{"formula": "rocksalt SnSe", "sg": "Fm-3m, no. 225", "case": "Fe atom occupying a Sn lattice site, 1 out of 16", "xc": "r²SCAN+rVV10", "net magnetic moment of the simulation cell (spin only) [μ_B]": 4, "highest spin moment of any atom [μ_B]": 3.385}
{"formula": "β-InSe", "case": "Au atom occupying a Se lattice site, 1 out of 16", "xc": "r²SCAN+D4", "remark": "doubtful: the moment doesn't fit the electron count, so bands are partly filled on this k-mesh", "net magnetic moment of the simulation cell (spin only) [μ_B]": 0.780, "highest spin moment of any atom [μ_B]": 0.091}
{"formula": "tetragonal PbTiO3", "sg": "P4mm, no. 99", "case": "Mn atom occupying a Ti lattice site, 1 out of 8", "xc": "r2SCAN", "net magnetic moment of the simulation cell (spin only) [μ_B]": 3, "highest spin moment of any atom [μ_B]": 2.457}
{"formula": "BaTiV2O8", "sg": "P-3m1", "case": "Br substituting for O (1-fold site), 1 in 24", "xc": "PBEsol", "remark": "doubtful: the cell isn't fully relaxed", "net magnetic moment of the simulation cell (spin only) [μ_B]": 0.757, "highest spin moment of any atom [μ_B]": 0.200}
{"formula": "Cs2OsO2F4", "sg": "I4/mmm, no. 139", "case": "N atom occupying an O lattice site, 1 out of 8", "xc": "r2SCAN", "net magnetic moment of the simulation cell (spin only) [μ_B]": 0.999}
{"formula": "monoclinic Ga2Se3", "case": "Ni atom occupying a Ga lattice site (site 2 of 2), dopant: Ni, 8.33%", "xc": "PBEsol", "remark": "doubtful: the moment doesn't fit the electron count, so bands are partly filled on this k-mesh", "net magnetic moment of the simulation cell (spin only) [μ_B]": 2.778, "highest spin moment of any atom [μ_B]": 1.148}
{"formula": "La2Hf3O9", "sg": "I23, no. 197", "case": "vanadium atom occupying a Hf lattice site, 1 out of 6", "xc": "PBEsol", "net magnetic moment of the simulation cell (spin only) [μ_B]": 1, "highest spin moment of any atom [μ_B]": 0.730}
{"formula": "LiLa2FeO6", "sg": "R-3, no. 148", "case": "Pt atom occupying a Fe lattice site, 1 out of 4", "xc": "r2SCAN", "remark": "not the ground state", "net magnetic moment of the simulation cell (spin only) [μ_B]": 10, "highest spin moment of any atom [μ_B]": 2.454}
{"formula": "Sr2Cu2SSeF2", "sg": "P4mm, no. 99", "case": "neutral Cu on the Se site, supercell of 32 atoms", "xc": "PBEsol", "remark": "doubtful", "net magnetic moment of the simulation cell (spin only) [μ_B]": 1}
{"formula": "SiO2", "sg": "Cc", "case": "Sb substituting for Si (site 2 of 2), 1 in 12", "xc": "PBEsol", "net magnetic moment of the simulation cell (spin only) [μ_B]": 1, "highest spin moment of any atom [μ_B]": 0.198}
{"formula": "V2NbMoTe8", "sg": "Pmm2, no. 25", "case": "Sn atom occupying a vanadium lattice site (site 1 of 2), 1 out of 4", "xc": "HSE06", "remark": "doubtful", "net magnetic moment of the simulation cell (spin only) [μ_B]": 6.316}
{"formula": "KReBr6", "sg": "R-3, no. 148", "case": "Mn atom occupying a Re lattice site, 1 out of 4", "xc": "r²SCAN+SOC", "remark": "doubtful", "net magnetic moment of the simulation cell (spin only) [μ_B]": 7.818, "highest spin moment of any atom [μ_B]": 3.283}
{"formula": "Ba2LaRuO6", "sg": "P-1", "case": "P substituting for Ru, 1 in 4", "xc": "r2SCAN", "remark": "not the ground state", "net magnetic moment of the simulation cell (spin only) [μ_B]": 9, "highest spin moment of any atom [μ_B]": 1.805}
{"formula": "Cu3P2O8", "sg": "R3, no. 146", "case": "Sn atom occupying a P lattice site (site 1 of 2), 1 out of 4", "xc": "PBEsol+U", "remark": "not the ground state", "net magnetic moment of the simulation cell (spin only) [μ_B]": 5, "highest spin moment of any atom [μ_B]": 0.689}
{"formula": "TlSnCl3", "sg": "R-3, no. 148", "case": "Ga atom occupying a Sn lattice site, 1 out of 6", "xc": "LDA", "net magnetic moment of the simulation cell (spin only) [μ_B]": 1, "highest spin moment of any atom [μ_B]": 0.401}
{"formula": "V2WMoTe8", "sg": "P3m1, no. 156", "case": "neutral missing Mo atom, supercell of 48 atoms", "xc": "r²SCAN+rVV10", "remark": "doubtful", "net magnetic moment of the simulation cell (spin only) [μ_B]": 8}